Relaxed structures from a DFT study of these cases:
- a Si vacancy with added H near the interface of SiO2 on Si(001) (model 2)
- a Si vacancy near the interface of SiO2 on Si(001) (model 2)

They can include metastable forms and reference structures, such as a clean host or a free molecule. Learned potentials proposed many of the starting structures, and made any amorphous part.

A periodic cell (H7O84Si166, charge +2, net moment 1 μB), relaxed in r2SCAN:
257
Lattice="12.1738 0 0 0 12.1738 0 0.0833 -0.0539 29.9199" pbc="T T T"
H 12.089 8.171 0.072
Si 9.027 6.936 0.217
Si 7.007 10.735 0.549
Si 4.076 5.231 0.66
O 7.812 7.921 0.677
Si 0.891 0.408 0.845
O 8.56 5.564 0.945
H 3.48 1.215 1.14
Si 10.026 3.004 1.111
O 3.823 6.779 1.063
Si 11.121 7.747 1.098
Si 4.867 1.74 1.225
Si 12.163 4.088 1.227
O 2.002 11.417 1.155
Si 10.872 11.639 1.286
Si 7.275 8.832 1.948
O 2.938 9.086 1.895
Si 6.109 0.038 2.219
Si 8.691 4.583 2.248
Si 1.088 2.33 2.323
Si 4.699 3.744 2.371
Si 3.495 7.634 2.412
Si 9.875 1.144 2.501
Si 12.008 6.059 2.47
Si 10.947 9.642 2.479
Si 2.469 10.552 2.459
Si 6.691 4.256 3.55
Si 5.541 7.987 3.51
Si 7.882 0.652 3.65
Si 8.985 9.178 3.636
Si 4.313 11.483 3.62
Si 2.918 2.998 3.687
Si 1.748 6.667 3.709
Si 10.229 5.456 3.836
Si 0.588 10.215 3.837
Si 11.597 1.809 3.895
Si 6.078 6.115 4.904
Si 3.628 1.149 4.98
Si 7.252 2.46 5.011
Si 4.888 9.698 5.021
Si 8.441 10.985 5.032
Si 2.342 4.83 5.055
Si 9.588 7.347 5.063
Si 12.17 12.097 5.141
Si 10.916 3.651 5.174
Si 1.173 8.422 5.172
Si 4.238 5.469 6.313
Si 1.845 0.554 6.423
Si 5.428 1.801 6.371
Si 9.054 3.03 6.441
Si 7.8 6.697 6.419
Si 11.455 7.886 6.446
Si 3.051 9.084 6.406
Si 6.653 10.342 6.415
Si 10.284 11.531 6.419
Si 0.567 4.266 6.492
Si 4.82 3.644 7.72
Si 3.623 7.263 7.747
Si 9.68 1.19 7.774
Si 1.195 2.39 7.772
Si 8.437 4.869 7.781
Si 12.089 6.084 7.823
Si 7.228 8.525 7.791
Si 10.888 9.726 7.803
Si 2.423 10.908 7.78
Si 6.021 12.147 7.769
Si 7.857 0.559 9.111
Si 11.534 1.776 9.124
Si 3.008 3.025 9.119
Si 6.614 4.242 9.134
Si 1.779 6.709 9.123
Si 5.397 7.913 9.138
Si 9.064 9.112 9.148
Si 0.581 10.326 9.138
Si 10.262 5.462 9.158
Si 4.212 11.517 9.162
Si 3.601 1.188 10.5
Si 7.22 2.375 10.458
Si 10.887 3.603 10.461
Si 2.382 4.867 10.454
Si 6.02 6.103 10.479
Si 9.681 7.306 10.515
Si 1.169 8.518 10.525
Si 8.479 10.947 10.507
Si 12.135 12.139 10.526
Si 4.766 9.693 10.562
Si 9.055 2.937 11.783
Si 0.542 4.278 11.783
Si 4.194 5.48 11.828
Si 7.836 6.726 11.834
Si 6.625 10.366 11.823
Si 1.826 0.528 11.898
Si 5.42 1.744 11.869
Si 11.506 7.94 11.879
Si 10.322 11.514 11.898
Si 2.938 9.063 11.982
Si 8.388 4.787 13.028
Si 1.153 2.461 13.124
Si 9.666 1.161 13.222
Si 4.861 3.676 13.161
Si 12.052 6.069 13.173
Si 7.267 8.606 13.18
Si 3.53 7.168 13.334
Si 10.931 9.726 13.34
Si 5.995 12.113 13.281
Si 2.379 10.904 13.387
Si 3.089 2.829 14.338
Si 10.14 5.41 14.366
Si 11.538 1.874 14.479
Si 6.685 4.235 14.524
Si 5.442 7.957 14.486
Si 7.836 0.523 14.602
Si 1.616 6.51 14.708
Si 9.043 9.208 14.656
Si 0.551 10.361 14.81
Si 4.247 11.44 14.758
Si 6.308 6.21 15.739
Si 9.238 7.111 15.69
Si 10.989 3.758 15.793
Si 3.67 1.269 15.947
Si 7.411 2.448 15.859
Si 12.126 0.206 16.002
Si 1.206 8.414 16.083
Si 4.938 9.566 16.162
Si 8.499 11.014 16.152
O 7.789 6.659 16.361
Si 0.715 5.035 16.554
Si 4.3 6.191 16.944
O 10.32 7.217 16.896
Si 10.112 0.304 17.241
Si 5.575 1.944 17.191
Si 9.385 2.646 17.182
Si 1.735 1.151 17.269
Si 11.878 7.098 17.349
Si 3.258 8.301 17.324
Si 6.849 9.954 17.575
O 5.202 3.289 18.042
Si 1.343 3.38 18.116
O 5.933 0.825 18.298
H 2.071 0.319 18.445
Si 4.392 4.565 18.542
O 9.072 3.389 18.623
O 10.639 9.953 18.701
O 11.694 7.469 18.924
O 3.022 8.466 18.94
O 2.835 3.882 19.021
Si 6.017 11.559 19.037
Si 10.679 11.492 19.263
O 0.348 3.453 19.394
Si 7.508 8.429 19.412
O 6.507 7.128 19.535
O 9.089 7.994 19.496
Si 10.616 8.548 19.515
O 4.545 11.196 19.61
O 12.158 11.829 19.853
H 2.76 3.751 19.981
O 4.941 5.026 19.976
Si 8.956 3.1 20.218
O 6.982 11.653 20.328
O 8.091 1.77 20.449
O 9.61 11.724 20.461
Si 5.545 6.398 20.636
Si 3.017 8.279 20.56
H 7.233 9.232 20.619
O 2.455 0.015 20.767
O 10.424 2.76 20.794
Si 11.994 3.036 20.89
O 11.257 8.938 20.943
Si 8.235 0.246 20.982
O 8.311 4.352 21.009
O 4.257 7.315 20.986
Si 3.713 11.199 20.998
Si 0.885 0.152 21.114
O 1.578 7.734 21.05
O 3.192 9.704 21.273
O 0.615 1.724 21.354
Si 0.17 8.085 21.798
O 0.12 4.193 21.942
O 6.399 5.911 21.912
O 11.575 6.694 22.034
O 4.612 11.638 22.249
Si 7.403 4.696 22.325
H 8.188 0.171 22.441
O 0.592 11.487 22.435
O 6.616 3.341 22.734
Si 11.981 5.429 22.933
O 0.409 8.953 23.135
O 8.282 5.16 23.596
Si 0.102 10.479 23.589
O 4.979 1.545 23.708
O 1.154 5.806 23.711
Si 4.635 -0.022 23.784
O 10.702 10.779 23.803
O 10.842 5.18 24.019
Si 6.119 2.602 24.096
O 3.185 11.932 24.453
Si 9.445 4.731 24.651
O 5.743 11.391 24.655
O 7.322 1.809 24.842
O 9.547 3.123 24.779
O 8.218 10.593 24.785
O 5.598 6.325 24.938
O 6.313 8.857 24.946
O 3.228 5.197 24.992
O 0.936 10.726 24.954
O 5.486 3.722 25.054
Si 9.724 11.073 25.06
Si 1.647 5.39 25.185
O 9.647 0.507 25.303
Si 6.74 10.356 25.369
Si 8.809 1.878 25.491
Si 4.734 5.069 25.488
O 0.954 3.964 25.578
Si 2.407 11.057 25.56
Si 6.029 7.574 25.87
O 3.255 9.724 25.91
O 9.212 5.439 26.089
O 1.275 6.592 26.209
O 10.321 10.152 26.24
O 2.913 2.535 26.515
O 7.358 7.215 26.717
O 0.451 1.547 26.821
Si 1.36 2.913 26.753
O 4.823 7.89 26.897
O 6.679 10.499 26.999
O 2.22 11.824 26.97
O 8.704 2.217 27.063
O 4.728 5.133 27.103
H 3.583 2.538 27.206
Si 8.263 6.003 27.28
Si 3.71 8.981 27.287
O 12.019 8.483 27.508
Si 1.086 7.409 27.6
Si 11.143 9.861 27.587
Si 0.905 0.242 27.702
O 7.296 4.789 27.768
O 2.422 8.266 27.947
O 12.04 11.189 27.858
O 5.431 2.889 28.088
O 1.103 3.692 28.131
Si 5.758 4.485 28.151
O 5.496 0.267 28.269
O 4.415 10.021 28.325
Si 5.824 10.84 28.364
O 9.273 0.14 28.513
O 9.123 6.579 28.532
Si 8.842 1.702 28.571
O 0.897 6.267 28.752
O 10.017 9.781 28.779
Si 5.843 1.646 29.054
O 1.219 0.774 29.205
Si 1.282 4.77 29.298
O 7.431 1.778 29.354
O 9.842 2.641 29.424
O 5.46 5.108 29.606
Si 9.381 11.078 29.594
O 2.85 4.689 29.757

A periodic cell (H7O84Si166, charge +2, net moment 1 μB), relaxed in r2SCAN:
257
Lattice="12.1738 0 0 0 12.1738 0 0.0833 -0.0539 29.9199" pbc="T T T"
H 12.075 8.169 0.071
Si 9.012 6.946 0.231
Si 6.987 10.744 0.551
Si 4.054 5.239 0.671
O 7.799 7.935 0.684
Si 0.88 0.413 0.844
O 8.54 5.579 0.962
H 3.47 1.222 1.146
Si 10.008 3.01 1.111
O 3.804 6.788 1.071
Si 11.109 7.754 1.104
Si 4.856 1.75 1.231
Si 12.146 4.096 1.226
O 1.99 11.424 1.163
Si 10.857 11.645 1.282
O 2.925 9.094 1.904
Si 7.26 8.844 1.954
Si 6.097 0.047 2.224
Si 1.073 2.337 2.321
Si 8.676 4.588 2.256
Si 4.682 3.752 2.379
Si 3.48 7.642 2.421
Si 9.862 1.15 2.502
Si 11.995 6.065 2.475
Si 10.935 9.652 2.48
Si 2.457 10.56 2.467
Si 5.529 7.993 3.517
Si 6.676 4.261 3.557
Si 8.974 9.187 3.64
Si 4.302 11.489 3.626
Si 7.871 0.658 3.654
Si 2.902 3.002 3.691
Si 1.734 6.672 3.715
Si 10.217 5.46 3.842
Si 0.574 10.223 3.841
Si 11.585 1.815 3.895
Si 6.066 6.121 4.91
Si 3.615 1.154 4.985
Si 7.239 2.464 5.017
Si 4.877 9.704 5.027
Si 8.43 10.992 5.038
Si 2.33 4.834 5.059
Si 9.577 7.354 5.066
Si 12.159 12.105 5.144
Si 10.906 3.656 5.178
Si 1.16 8.429 5.176
Si 4.225 5.471 6.317
Si 1.833 0.557 6.428
Si 5.415 1.804 6.377
Si 9.043 3.034 6.444
Si 7.79 6.703 6.423
Si 11.444 7.892 6.45
Si 3.041 9.086 6.411
Si 6.642 10.347 6.421
Si 10.275 11.536 6.423
Si 0.556 4.271 6.497
Si 4.808 3.647 7.725
Si 9.671 1.195 7.777
Si 1.185 2.395 7.775
Si 8.428 4.874 7.783
Si 12.08 6.092 7.828
Si 3.61 7.264 7.751
Si 7.218 8.53 7.796
Si 10.88 9.732 7.808
Si 2.413 10.91 7.784
Si 6.006 12.151 7.777
Si 7.849 0.562 9.112
Si 11.527 1.778 9.126
Si 2.996 3.029 9.125
Si 6.604 4.245 9.135
Si 1.769 6.715 9.133
Si 5.386 7.913 9.139
Si 0.576 10.324 9.145
Si 10.254 5.465 9.16
Si 9.058 9.116 9.151
Si 4.198 11.521 9.172
Si 3.582 1.194 10.511
Si 7.21 2.378 10.456
Si 10.882 3.605 10.461
Si 2.369 4.87 10.461
Si 6.013 6.106 10.481
Si 9.68 7.311 10.516
Si 1.164 8.521 10.543
Si 8.474 10.952 10.509
Si 12.137 12.141 10.525
Si 4.751 9.689 10.564
Si 9.049 2.934 11.777
Si 0.531 4.275 11.793
Si 4.183 5.493 11.828
Si 7.834 6.728 11.829
Si 6.614 10.36 11.811
Si 1.807 0.541 11.92
Si 5.41 1.754 11.864
Si 11.501 7.927 11.893
Si 10.33 11.506 11.891
Si 2.934 9.072 12.006
Si 8.398 4.791 13.019
Si 9.682 1.157 13.206
Si 1.131 2.47 13.156
Si 4.838 3.683 13.153
Si 12.051 6.057 13.194
Si 7.266 8.608 13.174
Si 10.934 9.722 13.341
Si 5.975 12.106 13.258
Si 3.517 7.166 13.351
Si 2.371 10.922 13.413
Si 3.058 2.903 14.373
Si 10.141 5.383 14.384
Si 7.849 0.466 14.537
Si 11.51 1.883 14.52
Si 6.673 4.259 14.49
Si 5.441 7.972 14.482
Si 1.614 6.468 14.739
Si 9.046 9.197 14.652
Si 0.543 10.346 14.826
Si 4.247 11.487 14.779
Si 7.424 2.41 15.721
Si 6.33 6.232 15.731
Si 9.261 7.103 15.686
Si 10.958 3.759 15.873
Si 12.11 0.192 16.012
Si 3.62 1.329 15.98
Si 1.214 8.39 16.094
Si 8.493 11.001 16.142
Si 4.935 9.588 16.158
O 7.812 6.658 16.365
Si 0.745 4.968 16.612
O 10.355 7.197 16.881
Si 4.36 6.215 16.968
Si 5.636 1.913 17.095
Si 9.277 2.594 17.186
Si 10.088 0.277 17.252
Si 1.695 1.118 17.308
Si 3.273 8.308 17.32
Si 11.907 7.048 17.359
Si 6.838 9.98 17.576
O 5.656 3.427 18.061
Si 1.597 3.36 18.185
O 5.979 0.882 18.28
H 2.096 0.2 18.397
H 6.575 3.599 18.371
Si 4.419 4.564 18.547
O 8.586 3.22 18.596
O 3.174 3.562 18.63
O 10.656 9.886 18.65
O 11.689 7.402 18.934
O 3.045 8.494 18.933
Si 6.042 11.612 19.039
Si 10.7 11.414 19.239
Si 7.512 8.453 19.403
O 6.496 7.168 19.533
O 9.077 7.97 19.469
Si 10.615 8.497 19.495
O 0.769 3.602 19.559
O 4.564 11.303 19.62
O 12.194 11.727 19.798
O 5.007 5.027 19.963
Si 8.958 3.098 20.203
O 10.554 3.022 20.258
O 7.036 11.756 20.294
O 9.659 11.603 20.47
Si 5.551 6.417 20.636
Si 3.032 8.31 20.553
H 7.269 9.27 20.61
O 2.432 0.052 20.788
O 8.359 1.738 20.794
Si 12.062 3.091 20.82
O 11.231 8.899 20.93
O 8.321 4.341 21.014
O 4.252 7.317 20.981
O 1.587 7.79 21.043
Si 3.712 11.259 20.999
Si 0.845 0.121 21.084
Si 8.33 0.146 21.068
O 3.241 9.741 21.247
O 0.406 1.652 21.304
Si 0.163 8.064 21.783
O 6.429 5.944 21.902
O 11.619 6.639 21.98
O 12.112 4.073 22.074
Si 7.404 4.708 22.327
O 4.612 11.688 22.253
O 0.57 11.432 22.396
H 8.222 12.051 22.497
O 6.579 3.375 22.727
Si 11.954 5.409 22.955
O 0.356 8.916 23.14
O 8.285 5.156 23.599
Si 0.077 10.454 23.573
O 4.975 1.569 23.747
O 1.159 5.761 23.692
Si 4.625 0.004 23.796
O 10.682 10.777 23.797
Si 6.12 2.629 24.099
O 10.828 5.304 24.084
O 3.169 11.944 24.448
Si 9.446 4.764 24.673
O 5.727 11.402 24.663
O 7.353 1.847 24.809
O 9.589 3.155 24.786
O 8.205 10.622 24.806
O 5.587 6.343 24.943
O 0.925 10.715 24.928
O 3.224 5.189 25.003
O 6.312 8.87 24.959
O 5.506 3.742 25.079
Si 9.719 11.091 25.06
Si 1.64 5.378 25.178
O 9.66 0.528 25.286
Si 6.726 10.373 25.381
Si 8.833 1.905 25.477
Si 4.731 5.082 25.497
Si 2.388 11.057 25.544
O 0.945 3.959 25.588
Si 6.015 7.589 25.88
O 3.243 9.729 25.897
O 9.175 5.446 26.112
O 1.26 6.593 26.189
O 10.315 10.17 26.239
O 2.898 2.513 26.532
O 7.333 7.224 26.744
O 0.433 1.544 26.825
Si 1.348 2.907 26.761
O 4.804 7.904 26.9
O 6.657 10.513 27.011
O 2.196 11.815 26.958
O 8.706 2.227 27.052
O 4.718 5.152 27.113
H 3.576 2.565 27.214
Si 8.237 6.012 27.304
Si 3.687 8.991 27.281
O 11.995 8.48 27.499
Si 1.066 7.408 27.581
Si 11.128 9.863 27.587
Si 0.892 0.238 27.702
O 7.279 4.794 27.798
O 2.397 8.272 27.932
O 12.028 11.185 27.87
O 5.4 2.901 28.096
O 1.093 3.685 28.14
Si 5.737 4.495 28.165
O 5.464 0.277 28.276
O 4.385 10.032 28.323
Si 5.794 10.85 28.37
O 9.259 0.147 28.509
O 9.108 6.588 28.549
Si 8.829 1.71 28.561
O 0.88 6.266 28.735
O 9.998 9.785 28.776
Si 5.822 1.656 29.056
O 1.215 0.771 29.203
O 7.414 1.786 29.334
Si 1.264 4.775 29.296
O 9.824 2.647 29.425
O 5.439 5.116 29.62
Si 9.363 11.084 29.589
O 2.83 4.7 29.766

A periodic cell (H7O84Si166, charge +1), relaxed in r2SCAN:
257
Lattice="12.1738 0 0 0 12.1738 0 0.0833 -0.0539 29.9199" pbc="T T T"
H 12.102 8.171 0.078
Si 9.039 6.939 0.217
Si 7.013 10.731 0.553
Si 4.077 5.222 0.656
O 7.82 7.91 0.693
Si 0.888 0.4 0.865
O 8.587 5.551 0.923
H 3.481 1.217 1.132
Si 10.022 2.996 1.113
O 3.834 6.773 1.059
Si 11.133 7.743 1.103
Si 4.869 1.739 1.219
Si 12.162 4.076 1.229
O 2.006 11.411 1.153
Si 10.874 11.627 1.304
O 2.947 9.082 1.889
Si 7.282 8.829 1.958
Si 6.109 0.037 2.221
Si 8.698 4.587 2.245
Si 1.09 2.326 2.332
Si 4.702 3.741 2.369
Si 3.503 7.629 2.41
Si 9.874 1.141 2.507
Si 12.016 6.052 2.471
Si 10.954 9.632 2.493
Si 2.476 10.546 2.46
Si 6.695 4.261 3.548
Si 5.544 7.987 3.516
Si 8.989 9.178 3.647
Si 4.315 11.482 3.622
Si 7.882 0.652 3.655
Si 2.925 2.997 3.692
Si 1.756 6.666 3.708
Si 10.233 5.46 3.837
Si 0.599 10.214 3.841
Si 11.597 1.809 3.901
Si 6.084 6.117 4.91
Si 3.636 1.15 4.984
Si 7.258 2.466 5.014
Si 4.891 9.7 5.026
Si 8.446 10.988 5.04
Si 2.35 4.831 5.059
Si 9.595 7.348 5.073
Si 12.179 12.098 5.143
Si 10.92 3.656 5.178
Si 1.18 8.42 5.176
Si 4.243 5.474 6.32
Si 1.852 0.559 6.427
Si 5.434 1.808 6.377
Si 9.06 3.035 6.449
Si 7.806 6.7 6.428
Si 3.053 9.088 6.413
Si 6.652 10.349 6.419
Si 10.294 11.537 6.423
Si 0.573 4.271 6.495
Si 11.462 7.895 6.455
Si 4.825 3.65 7.728
Si 9.695 1.194 7.779
Si 1.206 2.396 7.776
Si 8.444 4.872 7.793
Si 12.098 6.09 7.829
Si 3.626 7.269 7.754
Si 7.228 8.532 7.792
Si 10.899 9.739 7.814
Si 2.428 10.914 7.785
Si 6.027 12.154 7.774
Si 7.869 0.571 9.112
Si 11.549 1.784 9.132
Si 3.013 3.035 9.13
Si 6.618 4.249 9.144
Si 1.783 6.72 9.134
Si 5.399 7.921 9.144
Si 9.063 9.129 9.145
Si 10.275 5.467 9.168
Si 0.588 10.352 9.156
Si 4.213 11.53 9.169
Si 3.609 1.197 10.51
Si 7.23 2.375 10.459
Si 10.914 3.607 10.472
Si 2.386 4.878 10.467
Si 6.016 6.111 10.485
Si 9.68 7.323 10.501
Si 1.172 8.536 10.531
Si 8.485 10.959 10.513
Si 12.163 -0.005 10.56
Si 4.768 9.705 10.564
Si 9.071 2.945 11.775
Si 0.557 4.288 11.814
Si 4.197 5.488 11.844
Si 7.841 6.737 11.823
Si 6.626 10.377 11.829
Si 5.432 1.758 11.869
Si 11.493 7.966 11.868
Si 10.329 11.533 11.905
Si 1.843 0.595 11.952
Si 2.941 9.083 11.991
Si 8.408 4.799 13.005
Si 9.684 1.182 13.229
Si 1.237 2.537 13.219
Si 4.883 3.663 13.15
Si 12.029 6.101 13.155
Si 7.26 8.607 13.174
Si 3.503 7.176 13.34
Si 10.928 9.742 13.345
Si 5.994 12.119 13.29
Si 2.389 10.931 13.402
Si 10.133 5.433 14.365
Si 11.561 1.914 14.481
Si 3.155 3.055 14.534
Si 6.707 4.248 14.478
Si 5.439 7.939 14.477
Si 7.841 0.536 14.602
Si 1.566 6.541 14.696
Si 9.033 9.21 14.655
Si 0.551 10.383 14.815
Si 4.249 11.457 14.793
Si 6.275 6.177 15.73
Si 9.203 7.115 15.702
Si 7.402 2.47 15.837
Si 10.969 3.78 15.796
Si 12.125 0.231 15.997
Si 3.693 1.304 15.977
Si 1.179 8.429 16.085
Si 4.921 9.514 16.167
Si 8.491 11.018 16.151
O 7.756 6.65 16.362
Si 0.685 5.082 16.526
Si 4.153 5.932 16.686
O 10.27 7.241 16.922
Si 10.105 0.322 17.232
Si 5.602 1.959 17.217
Si 9.363 2.657 17.165
Si 1.73 1.188 17.258
Si 11.841 7.115 17.341
Si 3.263 8.128 17.258
Si 6.843 9.934 17.573
Si 1.343 3.426 18.071
O 5.273 3.26 18.151
O 6.046 0.812 18.267
H 2.033 0.382 18.463
Si 4.408 4.568 18.478
O 9.038 3.386 18.615
O 10.663 9.979 18.7
O 11.688 7.484 18.924
O 3.055 8.263 18.89
O 2.844 3.869 18.97
Si 6.038 11.559 19.026
Si 10.679 11.52 19.256
O 0.342 3.502 19.352
Si 7.517 8.448 19.422
O 9.104 8.037 19.536
Si 10.634 8.578 19.518
O 6.533 7.138 19.55
O 4.539 11.271 19.579
H 2.817 3.625 19.91
O 4.885 5.097 19.921
O 12.147 11.874 19.873
Si 8.955 3.092 20.206
O 6.969 11.649 20.346
O 8.091 1.767 20.47
Si 3.024 8.231 20.514
O 9.602 11.718 20.458
Si 5.543 6.412 20.622
H 7.222 9.249 20.625
O 2.453 0.054 20.786
O 10.435 2.748 20.753
Si 11.994 3.082 20.841
O 11.303 8.976 20.935
Si 8.232 0.239 20.985
O 8.335 4.346 21.015
O 4.295 7.36 21.04
Si 3.691 11.203 20.951
Si 0.882 0.212 21.116
O 1.594 7.695 21.057
O 3.126 9.713 21.121
O 0.646 1.795 21.329
Si 0.203 8.117 21.796
O 0.074 4.255 21.89
O 6.384 5.877 21.893
O 11.563 6.763 22.095
O 4.574 11.547 22.248
Si 7.402 4.682 22.312
H 8.192 0.157 22.446
O 0.569 11.588 22.463
O 6.629 3.316 22.716
Si 11.964 5.455 22.927
O 0.478 9.022 23.107
O 8.264 5.147 23.599
Si 0.11 10.527 23.58
O 5.002 1.502 23.651
O 1.149 5.782 23.711
O 10.701 10.765 23.808
Si 4.641 12.113 23.758
O 10.829 5.17 24.011
Si 6.118 2.576 24.067
O 3.204 11.946 24.478
O 5.747 11.363 24.641
Si 9.433 4.732 24.652
O 7.314 1.794 24.838
O 9.532 3.124 24.808
O 8.218 10.563 24.795
O 5.578 6.296 24.931
O 6.298 8.833 24.942
O 5.457 3.686 25.017
O 3.208 5.157 25.023
O 0.927 10.774 24.962
Si 9.721 11.062 25.062
Si 1.629 5.377 25.19
O 9.634 0.497 25.299
Si 6.735 10.328 25.367
Si 8.794 1.867 25.499
Si 4.724 5.03 25.489
O 0.908 3.971 25.598
Si 2.397 11.081 25.57
Si 6.003 7.548 25.861
O 3.216 9.74 25.942
O 9.21 5.463 26.081
O 1.271 6.594 26.2
O 10.321 10.152 26.249
O 2.851 2.518 26.454
Si 1.301 2.888 26.743
O 7.331 7.208 26.72
H 3.226 1.703 26.795
O 0.38 1.529 26.85
O 4.785 7.874 26.872
O 6.663 10.481 26.996
O 2.224 11.899 26.964
O 8.678 2.183 27.074
O 4.761 5.106 27.099
Si 8.265 6.017 27.282
Si 3.69 8.967 27.298
O 11.999 8.45 27.502
Si 1.074 7.387 27.602
Si 11.138 9.833 27.592
Si 0.875 0.232 27.722
O 7.324 4.796 27.787
O 12.074 11.134 27.863
O 2.403 8.252 27.96
O 5.538 2.866 28.078
O 1.099 3.663 28.132
Si 5.786 4.461 28.152
O 5.465 0.246 28.265
O 4.411 9.994 28.335
Si 5.818 10.823 28.37
O 9.336 0.119 28.506
O 9.129 6.612 28.524
Si 8.851 1.666 28.579
O 0.882 6.237 28.74
O 10.022 9.76 28.789
Si 5.857 1.62 29.053
O 1.198 0.764 29.217
Si 1.279 4.744 29.297
O 7.45 1.662 29.38
O 9.827 2.637 29.425
O 5.46 5.088 29.601
Si 9.394 11.065 29.603
O 2.845 4.689 29.757
